Calculated properties

Calculations on a boron–nitrogen divacancy (VB–VN) in zinc blende boron nitride (charge +1, spin 1/2, about Cs symmetry, nucleus: N with 4 B at 1.56 to 1.59 Å, 2.45 Å from the atom with the most spin) with DD-PBE0 on HSE06 geometries yield an isotropic part of the nitrogen-14 hyperfine tensor of 6.96 MHz, a ¹⁴N anisotropic hyperfine constant b (A∥ = a + 2b) of 2.36 MHz, a ¹⁴N quadrupole coupling constant e²qQ/h of 0.12 MHz and a Voronoi spin population of the atom of 0.037 electrons.

Calculations on phosphorus at the coincidence-lattice interface between Ru(0001) and the Si-terminated (111) face of cubic 3C-SiC (1 solute per 0.76 nm², 4:3 surface unit cell match, twist angle 30°, SiC strain 1.4% and 1.4%) with GGA-PBEsol (remark: the same calculation in r2SCAN missed its lab check; an idealized interface, with no sites tried inside the SiC; includes a transfer of charge that parted faces wouldn't have) yield a Rice-Wang change in work of separation per solute atom, solute on the SiC fracture surface (negative if embrittling) of -1.73 eV.

With LC-ωPBE-D3(BJ)/SMD//B3LYP-D4, we obtain for the aqueous cleavage of the Si-O bond of SiF2-O in the ring SiF2O(SiH2O)4 (a cluster model of SiO2) by HF (3 further explicit waters, etchant at 1 mol/L, an alternative to the lowest path found, associative path) (remark: this method missed its lab check) an overall free-energy barrier ΔG‡ (25 °C, largest climb from the reactants or any earlier minimum) of 47.8 kJ/mol.

With PBEsol ΔSCF on HSE06 geometries, we obtain for an O atom (bonded to 2 Si at 1.60 to 1.61 Å with an angle of 148°; 5.7 Å into the amorphous SiO2 from the interface) in a stack of model 2 of the amorphous SiO₂/amorphous InGaZnO₄ heterostructure (remark: atoms' shifts narrowly missed their lab check; one small model of the interface; includes this model's interface dipole) a ΔBE(O 1s) vs. the amorphous InGaZnO₄ interior mean of 1.74 eV, a ΔEB(O 1s, initial state) relative to the amorphous InGaZnO₄ interior mean of -0.15 eV and a core-hole screening contribution to the O 1s shift with respect to the average line in the interior of the amorphous InGaZnO₄ of 1.89 eV.